Within r2SCAN+D3(BJ)-ATM, a neutral W vacancy (site 2 of 3) in TaW3Mo3N7 (space group Cm) (42-atom cell) is found to have a density of electronic states g(E) within roughly 0.4 eV on either side of the Fermi level of 0.412 states/eV per atom.
Within r2SCAN+SOC, the (100) surface of AgNbHf (space group P4/nmm) (film thickness 8.5 Å) is found to have a workfunction of 3.66 eV.
The (110) surface of Cu8Co (space group I4/mmm) (film thickness 10.6 Å) was studied in DFT-PBEsol, where its magnetic moment equals 0.13 μ_B/atom.
Within MS1, the (110) surface of Hf3Te (space group I-4) (7.9 Å film) is found to have a density of electronic states g(E) within roughly 0.2 eV on either side of the Fermi level of 0.850 states/eV per atom.
Within MACE-MPA-0 (machine-learned potential), Sn2BeMgAs4 (space group I-4) is found to have an atomic volume of 25.4 Å³ per atom.
Within DFT-r2SCAN, the (010) surface of Sc3AsSe2 (space group C2/m) (17.2 Å film) is found to have an average nearest-neighbor distance ⟨d_NN⟩ of 2.678 Å, a vertical distance between the film's topmost and bottommost nuclei of 15.83 Å and a minimum distance between any two atoms of 2.598 Å.
Within DFT-PBEsol, Co substituting for Mn (next to 10 Ir and 2 Mn) in Mn3Ir5 (space group Cmmm) (1 in 12) (remark: doubtful: the cells may be in different spin or electronic states, so their differences needn't come from the stated change) is found to have an energy of substitution of 1.86 eV.
A neutral copper-on-phosphorus antisite (Cu_P) (site 1 of 3) in Cu3AgSr2P4 (space group P-4m2) (supercell size: 30 atoms, reference: pure elements) was studied in MACE-MPA-0 (machine-learned potential), where its defect formation enthalpy ΔH_f equals 0.39 eV.